Calculated properties

rhombohedral In4 S1 Se2 Te1 in R3m, neutral indium monovacancy (site 3 of 4), 32-atom supercell, referenced to the pure elements by PBE+D3 (remark: doubtful: it includes the strain energy of another functional's geometry) -> formation energy 2.4 eV
orthorhombic Ge1 Hf2 O8 Sn1 in Cmm2, neutral oxygen monovacancy (site 3 of 4), 24-atom supercell, referenced to the pure elements by PW91 (remark: doubtful: it includes the strain energy of another functional's geometry) -> formation energy 4.1 eV
orthorhombic Co1 Ni3 Si8 in Pmmm, neutral nickel monovacancy (site 2 of 2), 24-atom supercell, referenced to the pure elements by PBEsol -> formation energy 2.6 eV
trigonal Cd1 Hg1 S8 Zn6 in P3m1, neutral sulfur monovacancy (site 4 of 8), 48-atom supercell, referenced to the pure elements by PBEsol -> formation energy 3.7 eV
BiSbSeTe2 in Cm, neutral Sb vacancy (next to 3 Se and 3 Te), 30-atom cell, from the pure elements by LDA (remark: doubtful: it includes the strain energy of another functional's geometry) -> formation energy 1.9 eV
Pt3S2Se4 in P3m1, neutral S vacancy (site 2 of 2), 36-atom cell, from the pure elements by LDA (remark: doubtful: it includes the strain energy of another functional's geometry) -> formation energy 2.2 eV
SnSi3Ge4 in I212121, neutral Si vacancy (site 1 of 3), 32-atom cell, from the pure elements by PBEsol -> formation energy 2.3 eV
orthorhombic Ge3 Si5 in Amm2, neutral interstitial hydrogen atom, 32-atom simulation cell, Si-rich chemical potentials by LDA -> formation energy 1.2 eV
hexagonal molybdenum mononitride in P6_3/mmc, neutral interstitial oxygen atom, 32-atom simulation cell, N-rich chemical potentials by RPBE (remark: doubtful: it includes the strain energy of another functional's geometry) -> formation energy 3.1 eV
monoclinic Ni3 Pd1 Si4 in Pm, neutral silicon monovacancy (site 2 of 4), 32-atom supercell, referenced to the pure elements by SevenNet-0 (machine-learned potential) -> formation energy 1.2 eV
orthorhombic Al1 Cu1 Ni1 in Imm2, neutral aluminum on the copper site, 27-atom supercell, referenced to the pure elements by r²SCAN (remark: doubtful: it includes the strain energy of another functional's geometry) -> formation energy -0.6 eV
monoclinic Ge3 N8 Sn3 in Pm, neutral germanium monovacancy (site 2 of 3), 28-atom supercell, referenced to the pure elements by PBEsol -> formation energy 8.1 eV